At the r²SCAN (VASP) level, O₂ on +2%-strained Pt(111) at an oxygen coverage of 1/2 ML shows an O₂ dissociation activation energy E_a of 1.3 eV, a dissociative chemisorption energy ΔE_diss of O₂ of -0.518 eV and a φ of the starting surface before O₂ is added of 6.08 eV.
According to HSE06 with spin–orbit coupling, the In dopant occupying Si site 10 in the amorphous Ti₀.₅₀Si₀.₅₀ contact film on Si (wide sample 10, neighboring atoms: 4 Ti and 3 Si) has a ΔE_seg (bulk reference) of -1.71 eV and a shift in the Schottky barrier for electrons of -0.0214 eV.
At the r²SCAN (VASP, free layers: 2, k points: 12, layers: 4) level, chemisorbed O on 1 ML of Re on Pt-covered Au(111) strained by +3% shows an adsorption energy E_ads of O at 1/4 monolayer of -4.42 eV, a ΔE_ads(O, 1/4 → 1/2 ML) of -4.56 eV, a differential O adsorption energy from 1/2 to 1 ML of -2.07 eV and a ν_⊥(O) at 1/4 ML of 384 cm^-1.
According to PET-MAD (a learned potential), S hopping along Si²⁺-O-Si⁴⁺ at a Si(001)/SiO2 interface, model A (across 15: Si-O-Si 142°) has a net energy change on hopping of 0.422 eV and a migration energy barrier of 0.919 eV.